First-principles data

gaseous SnH2(PH3), name: dihydrido(phosphine)tin by ωB97M-V//ωB97X-D3(BJ) → weight of Sn-centered 5p orbitals in the fragmented anion's excess-electron orbital 99 %, spatial extent (rms radius) of the excess-electron orbital in the fragmented anion 2.2 Å
gaseous SnH2(OMe2), name: (dimethyl ether)dihydridotin by ωB97M-V//ωB97X-D3(BJ) → weight of Sn-centered 5p orbitals in the fragmented anion's excess-electron orbital 100 %, spatial extent (rms radius) of the excess-electron orbital in the fragmented anion 2.2 Å
gaseous SnH2(NCMe), name: (acetonitrile)dihydridotin by ωB97M-V//ωB97X-D3(BJ) → weight of Sn-centered 5p orbitals in the fragmented anion's excess-electron orbital 100 %, spatial extent (rms radius) of the excess-electron orbital in the fragmented anion 2.1 Å
gaseous SnCl2(CO), name: carbonyldichlorotin by ωB97M-V//ωB97X-D3(BJ) → weight of Sn-centered 5p orbitals in the fragmented anion's excess-electron orbital 88 %, weight of Cl-centered 3p orbitals in the fragmented anion's excess-electron orbital 10 %, spatial extent (rms radius) of the excess-electron orbital in the fragmented anion 2.1 Å